Simulation summary

## β-WP$_{2}$, +3.38% shear, axes [100] and [010]
DFT (PBEsol) results
density of states within about 0.2 eV of the Fermi level: 0.180 states/eV per atom
energy relative to the unstrained cell: 6.974 meV/atom
shear stress: 4.565 GPa

## Co$_{5}$Ru [P2/m, monoclinic]
DFT (PBE) results
density of states within about 0.2 eV of the Fermi level: 1.409 states/eV per atom
spin polarisation near the Fermi level: -44.32 %
largest spin moment on one atom: 1.737 μB

## In2AlN2As [Pm]
DFT (PBEsol) results
volume: 16.9 Å³/atom

## GaIn$_{4}$AlS$_{6}$, 2D slab, in the unit cell of AlIn$_{4}$GaSe$_{6}$
HSE06@PBE results
calculated band gap: 1.76 eV

## Zr3Si3N8 [R3], -0.5% uniaxial strain along [0001]
DFT (PBE) results
hole mass (harmonic mean over directions): 1.926 m_e
energy relative to the unstrained cell: 0.294 meV/atom
uniaxial stress, positive in tension: -1.514 GPa

## SrSi$_{2}$ [P6/mmm, hexagonal]
DFT (PBEsol) results
density of states within about 0.2 eV of the Fermi level: 0.569 states/eV per atom
mean Fermi velocity: 6.196 10⁵ m/s

## LiBiO3 [R-3c]
SevenNet-0 (machine-learned potential) results
volume: 12.7 Å³/atom

## PtHfSi [F-43m, cubic]
DFT (PBE) results
static dielectric constant: 19.5

## CaS3 [Pmm2], at 0.5 GPa
DFT (PBEsol) results
change in volume: -1.058 %

## Ge$_{4}$SSe$_{3}$ [Pm, monoclinic], +2% [100] uniaxial strain, lateral dimensions fixed
r2SCAN+rVV10 results
mean distance to the nearest neighbour: 2.506 Å
shortest distance from Ge to its first shell of neighbours: 2.416 Å
longest distance from Ge to its first shell of neighbours: 2.571 Å

## SnSi$_{3}$O$_{8}$ [Pmmm, orthorhombic]
DFT (PBEsol) results
lattice constant a: 2.816 Å
lattice constant b: 6.159 Å
lattice constant c: 6.214 Å
density: 5.099 g/cm³
mean distance to the nearest neighbour: 1.806 Å

## LaBiFe2O6 [P4/mmm]
DFT (PBEsol) results
volume: 11.0 Å³/atom